| Compound | Space group | Case | Method | Result |
|---|---|---|---|---|
| orthorhombic H$_{6}$PtSr$_{2}$(110) slab | Cmce | 7.7-Å-thick slab | HSE06 | ionization energy 4.53 eV |
| tetragonal AlCa$_{2}$LaN | P4/mmm | neutral missing Al atom ($\mathrm{v_{Al}}$), 30-site supercell | r2SCAN+SOC | N(E) within ~0.4 eV of E$_{F}$ 0.593 states/eV per atom |